DFT results

1. single P atom on a pristine freestanding 1H-WS$_2$ monolayer: HSE06-D3(BJ) on r2SCAN+rVV10 geometries (remark: r2SCAN+rVV10 missed the one such barrier measured; the atom probably desorbs more easily than it passes; partly strain, at r2SCAN+rVV10's lattice constant) permeation barrier across the sheet relative to the landing site 3.43 eV
2. Ir (space group No. 225), freestanding (110) thin film (t = 3.95 nm), number of atomic layers N = 29: r²SCAN (remark: this method missed its lab check on elements' work functions) electron work function 4.92 eV
3. aqueous oxidation of the Si-Si bond of Si(OH)-Si at a corner of a ten-atom cage cut from silicon and capped with H, as on a (111) face (a cluster model of silicon) by peracetic acid with HF, nonconcerted oxidation, 3 additional explicit H₂O, 1 M preformed etchant complex: LC-ωPBE-D3(BJ)/SMD//B3LYP-D4 (remark: this method missed its lab check) Gibbs free energy barrier at 25 °C (largest rise from the reactants or any preceding minimum) 106.2 kJ mol⁻¹, decadic logarithm of the Eyring–Polanyi rate per bond in s⁻¹ at 25 °C with the pre-formed etchant complex at 1 mol dm⁻³ -5.8
4. polar orthorhombic (Pca21) Hf0.5Zr0.5O2 with Ce on 12.5% of the cation sites, (001) film at 0% biaxial strain, one quasi-random Hf14Zr14Ce4O64 cell, uniform polarization reversal with the polar and spacer layers swapping roles: GGA-PBEsol (remark: not checked against measurements) energy barrier to polarisation reversal, ΔE$_b$ 37.6 meV per formula unit, ΔE(reversed − initial), same dopant site occupancy 4.8 meV per formula unit, half of the polarisation reversal 2P_s along the c-axis 48.0 μC cm⁻²
5. SiO$_2$(101) (α-cristobalite, 4.9 single silanols/nm²), band of the rock of CH3 bonded to Si (the highest in wavenumber of 3 such; 3 modes per cell) at the reacting site before the step O-SiMe3* + Sn(NMe2)4 → O-Sn(NMe2)3* + SiMe3(NMe2) (earlier: SiMe3(NMe2) binds at O-H and loses NMe2 as HNMe2), 1.6 nm² per periodic cell: r2SCAN+rVV10 (remark: such values missed their lab check in r2SCAN+rVV10) intensity-weighted centroid of the harmonic frequencies 857 cm-1, harmonic wavenumber with deuterium substituted for hydrogen 752 cm-1
6. diffusion of the Si vacancy along the coincidence interface of tetragonal WSi2(110) with N-terminated TiN(111), 4:9 lattice match, 0.2° rotation, strains of 1.2% and 0.4% in TiN: r²SCAN (remark: this method missed its lab check; an idealized interface) migration barrier in the easiest direction minus the bulk's, plus the segregation energy -0.27 eV
7. bare Pt(111) substrate, ordered monolayer of the phosphonic acid C4H11O3P (R-PO(OH)2 → RPO3H* + ½ H2, R = butyl): rev-vdW-DF2 (remark: not checked against measurements; a small difference, which magnifies errors) differential reaction energy per molecule from 3.75 to 4.28 molecules/nm² (negative = favorable) -0.8 eV
8. In2O3 (Ia-3) with Br on 4.17% of the O sites (1.9×10²¹ cm⁻³), periodic array of neutral dopants, at the undoped r2SCAN lattice, no spin-orbit coupling: r²SCAN (remark: not checked against measurements) energy shift upon doping of the lowest component of the split valence band maximum -0.078 eV, spectral weight carried by the lowest component of the split valence band maximum 9 %, doping-induced shift of the second-lowest VBM-derived level -0.030 eV, spectral weight carried by the second-lowest component of the split valence band maximum 62 %, shift upon doping of the third-lowest split VB-edge level 0.070 eV, spectral weight of the third-lowest level into which the valence band edge splits 9 %
9. reaction EtCpH* → (EtCp)* + H* on Si-terminated NiSi2(111) precovered with 13.0 Si per nm², 1.15 nm² cell, EtCpH: 1-ethylcyclopentadiene: optB88-vdW//rev-vdW-DF2 (remark: not checked against measurements; the surface itself rearranges; the layer rearranges into a higher form than its reference, and a lower one may exist) energy of reaction with all species adsorbed separately 0.38 eV
10. amorphous In-Zn oxide (In:Zn = 1:2), Zn atom (bonded to 4 O; 2.91 Å from the defect) at an O vacancy (charge +2; the missing O was bonded to 1 In and 3 Zn; nearest metals Zn at 2.1 Å, Zn at 2.3 Å, In at 2.6 Å, Zn at 2.9 Å and Zn at 2.9 Å): HSE06 on r2SCAN geometries (remark: such values missed their lab check; a learned potential made the glass) ⁶⁷Zn NMR quadrupolar coupling parameter C_Q 36.1 MHz
11. Mo3Al (space group Pm-3n), Ti migration by the vacancy mechanism, on Mo's site, paired with a vacancy of Mo: RPBE on r2SCAN geometries (remark: the same calculation in r2SCAN missed its lab check; an upper bound) E$_a$ for diffusion at constant c$_v$ 3.19 eV
12. rutile GeO$_2$ (space group No. 136), Ni substitutional on Ge, charge -1, spin 1/2, about D2h symmetry, nucleus: Ni with 6 O at 1.88 to 2.00 Å, part of the defect and with the most spin: PBEsol on HSE06 geometries (remark: transition-metal guests' couplings missed their lab check; much of the isotropic part may be the PAW potential's error; the orbital term is left out, and may be large) isotropic ⁶¹Ni hyperfine interaction 40.7 MHz
13. chlorinated monoclinic HfO$_2$($\bar{1}$11) with 2.3 terminal Cl per nm² and 6.9 bridging Cl per nm², one impact of a neutral 25 eV Ar atom, incident along the normal, aimed at a point 0.1 Å from the middle of the widest gap between the top atoms, trajectory axis 0.14 Å from O sitting 0.6 Å below the top and 1.89 Å from Hf sitting 0.1 Å below the top, slab temperature 0 K, depth below the host's uppermost atom (above it counts as negative): r2SCAN molecular dynamics (remark: the total energy wasn't well conserved; one trajectory, not a mean) slab KE at t = 305.7 fs 6.72 eV, slab KE at t = 515.7 fs 6.42 eV
14. B_Ta in a-Cu$_{50}$Ta$_{50}$, site-averaged: PBEsol on r2SCAN geometries (remark: not checked against measurements; a learned potential made the glass; only 2 sites gave a value) substitutional defect formation energy (bulk B and bulk Ta reservoirs) 0.60 eV
15. bare Au(111) substrate, ordered monolayer of the alcohol C18H38O (R-OH → RO* + ½ H2, R = octadecyl), coverage 3.92 molecules nm⁻², 2 per surface cell: optB88-vdW on rev-vdW-DF2 geometries (remark: not checked against measurements; without the herringbone reconstruction) monolayer formation energy per molecule from the uncoated substrate and the vapor (negative values favorable) -1.26 eV
16. B on C's site near the interface of SiO2 on the polar faces of 4H-SiC, 1.3 Å into the 4H-SiC from interface 1, the Si face, (0001), of 4H-SiC against SiO2, at a site bonded to 4 Si: HSE (remark: one site in one model; one charge is only metastable; includes a wider rearrangement of the stack; this method missed its lab check) +1/0 CTL referenced to the 4H-SiC VBM -0.84 eV, (+1/0) level below E$_C$ of 4H-SiC 3.98 eV, (+1/0) charge transition level above the VBM of amorphous SiO$_2$ 1.32 eV, E$_{CBM}$(a-SiO$_2$) − ε(+1/0) 6.15 eV
17. the reaction MoO2Br2* → MoOBr2* + O* on Si-terminated Mo5Si3(110): harmonic transition-state theory on optB88-vdW//rev-vdW-DF2 (remark: the same calculation in rev-vdW-DF2 missed its lab check on barriers; it probably has a faster way to split) 200 °C forward rate constant, log10(k/s⁻¹) 9.1, 300 °C forward rate constant, log10(k/s⁻¹) 9.8, 400 °C forward rate constant, log10(k/s⁻¹) 10.3, lg(k$_{rev}$/s⁻¹) at 300 °C, site-normalised, unit coverages 0.6, log10 of the reaction probability per gas-surface collision at 300 °C 0.0
18. rutile (TiO$_2$), Cr substitutional on Ti, charge 0, spin 1, about C2 symmetry, nucleus: Ti with 6 O at 1.85 to 2.09 Å, 3.55 Å from the atom with the most spin, mean of 2 alike: DD-PBE0 on HSE06 geometries (remark: hardly checked against measurements for such a metal) isotropic part of the ⁴⁷Ti hyperfine tensor -0.87 MHz, ⁴⁷Ti anisotropic hyperfine coupling b (A∥ = a + 2b) -0.26 MHz
19. sapphire (Al$_2$O$_3$), Ni substitutional on Al, charge -2, spin 1/2, about C1 symmetry, nucleus: Al with 6 O at 1.81 to 2.07 Å, 2.76 Å from the atom with the most spin: r2SCAN on HSE06 geometries (remark: the isotropic part lacks core polarization) ²⁷Al Fermi contact coupling A$_{iso}$ -2.16 MHz, ²⁷Al dipolar hyperfine coupling b (A$_∥$ = a$_{iso}$ + 2b) 0.93 MHz
20. diffusion of the pair of substitutional Mo and a vacancy on Al sites along the (112)[1-10] symmetric tilt grain boundary in θ-CuAl2: GGA-PBEsol (remark: not checked against measurements; the defect's lowest form includes an antisite, and might come apart; a path might leave an antisite behind; a lower path may exist) migration barrier E$_m$, [1$\bar{1}$0] direction 2.08 eV, migration barrier E$_m$, [11$\bar{1}$] direction 2.08 eV, lowest activation energy for migration along the boundary minus that in the bulk 0.77 eV, migration barrier in the easiest direction minus the bulk's, plus the segregation energy -0.47 eV
21. interstitial H in amorphous In-W oxide (In:W = 14:1), 156-atom sample no. 6, Fermi level at the conduction band minimum, against ½H2: DD-PBE0 (remark: a learned potential made the glass; not checked against measurements) formation energy at the most stable site in charge state +1 -1.30 eV, lowest formation energy over sites at charge -1, considering only hydride configurations at -1 0.67 eV, minimum E$_{form}$ over sites (q = -1, hydroxyl next to 2 trapped electrons) 0.16 eV
22. In-Ga-Zn oxide (amorphous, 2:3:1 metal atomic ratio), O atom (bonded to 1 In and 2 Ga; 2.56 Å from the defect) at an O vacancy holding one H (charge +1; as H on metal; the missing O was bonded to 1 In, 1 Ga and 1 Zn; nearest metals In at 1.7 Å, Zn at 2.1 Å, Ga at 2.4 Å, In at 3.2 Å and In at 3.4 Å): r²SCAN (remark: not checked against measurements; a learned potential made the glass; includes a lasting rearrangement of the glass; without the cell's charged background, about 0.2 eV higher per unit of positive charge; with the core hole its sign may differ) initial-state O 1s core-level shift (CLS) from the mean O binding energy in the defect-free film -0.05 eV, initial-state chemical shift of the O 1s XPS binding energy from the same atom's defect-free value -0.09 eV
23. (3 NH$_2$ + NH$_3$)/GaN(0001) with one adsorbate atop every surface Ga, band of the torsion of NH2 bonded to Ga (mixed with the Ga-N stretch of NH2 bonded to Ga; the 2nd highest in wavenumber of 4 such; one mode per cell), 1.0 nm² per periodic cell: rev-vdW-DF2 (remark: not checked against measurements; the slab has an unscreened polarization field) integrated IR absorption intensity per cell, polarised along the surface normal 0.1 km/mol
24. α-PbO$_2$ phase of TiO$_2$ with 1 In substituting for Ti and 1 F for O per 16-formula-unit cell, energetically preferred among sampled configurations, mechanically free: r2SCAN+rVV10 (remark: this method missed its lab check; these methods wrongly put other TiO2 phases below rutile; the α-PbO2-type cell's phonons weren't tested) E − E$_{rutile}$ -21.8 meV per formula unit